First-principles data

We ran GGA-PBEsol on PtNiCu₃ (space group R3m, No. 160) (+3% biaxial strain in the (0001) plane) and found that its density of states within about 0.2 eV of the Fermi level is 0.831 states/eV per atom, its spin polarisation near the Fermi level is -44.51 %, its largest spin moment on one atom is 0.417 μB, its energy relative to the unstrained cell is 24.34 meV/atom and its mean in-plane stress, positive in tension is 9.850 GPa. We ran GGA-PBEsol on CdZn₂PAs (space group P4mm, No. 99) (on the lattice of PbZn2PAs) and found that its density of states within about 0.2 eV of the Fermi level is 0.266 states/eV per atom. When YCrGe3 (space group P63/mmc) is calculated with WC, the density of states within about 0.2 eV of the Fermi level is 0.354 states/eV per atom, the spin polarisation near the Fermi level is -49.35 % and the largest spin moment on one atom is 1.385 μB. When a two-dimensional structure of ZrSnTe₄ (-0.8% biaxial strain in its plane) is calculated with r²SCAN+D3(BJ), the density of states within about 0.2 eV of the Fermi level is 0.247 states/eV per atom, the energy relative to the unstrained cell is 1.030 meV/atom and the mean in-plane stress, positive in tension is -0.497 N/m.